formula & symmetry & system & method & result \\
\hline
Pb3CdSeTe3 & Pmmm & - & r2SCAN & lattice parameter a 4.466 Å; b-axis length 6.392 Å; unit-cell parameter c 8.913 Å \\
Hf$_2$NiAl$_3$ & P6$_3$/mmc & zirconium atom occupying a hafnium lattice site (Zr$_{Hf}$), site fraction 1/12 & r2SCAN & lattice parameter a 5.226 Å; unit-cell parameter c 8.168 Å; average distance from the dopant site to its 16 nearest neighbors 3.061 Å; relative change in volume per atom 0.218 % \\
Sn$_2$NiF$_6$ & P-3 & - & HSE06 & lattice parameter a 5.924 Å; unit-cell parameter c 4.735 Å; density ρ 4.731 g cm⁻³; mean NN distance 2.084 Å; shortest interatomic contact 2.044 Å \\
Sn$_5$HgSe$_6$ & C2/m & - & r2SCAN & lattice parameter a 7.307 Å; b-axis length 12.65 Å; unit-cell parameter c 7.329 Å \\
Ca$_2$Ru$_3$O$_8$ & P1 & nitrogen atom occupying an oxygen lattice site (N$_{O}$) (site 7 of 8), site fraction 1/16 & r2SCAN & lattice parameter a 5.027 Å; b-axis length 6.161 Å; unit-cell parameter c 6.307 Å; average distance from the dopant site to its 2 nearest neighbors 1.785 Å; relative change in volume per atom 0.051 % \\
SrCaTi$_2$O$_6$ & I-42m & - & r2SCAN & lattice parameter a 5.442 Å; unit-cell parameter c 7.842 Å; density ρ 4.567 g cm⁻³; mean NN distance 2.069 Å; shortest interatomic contact 1.956 Å \\
Mg$_2$Zn$_3$S$_5$ & Imm2 & - & HSE06 & lattice parameter a 3.898 Å; b-axis length 19.57 Å; unit-cell parameter c 5.512 Å; density ρ 3.199 g cm⁻³; mean NN distance 2.368 Å; shortest interatomic contact 2.353 Å \\
Cs$_3$GaF$_6$ & R-3 & - & HSE06 & lattice parameter a 6.782 Å; unit-cell parameter c 15.97 Å \\